Within DFT (r2SCAN), orthorhombic Cs1 Ge4 K6 Na1 Si4 in Pbca, #61 is found to have a magnetic moment per atom of 0.00 Bohr magnetons per atom.